DFT results

Co2 Ni1 Si3 Ti3 in P3m1 (same cell size and shape as Hf3Co2NiSi3) was studied in r2SCAN, where its density of states within about 0.2 eV of the Fermi energy equals 0.436 states/eV per atom.